Q: What does PBEsol give for monoclinic Mg3SSe2 (010) (#9) (6.2 Å thick layer)?
A: The surface energy σ is 0.58 J m-2.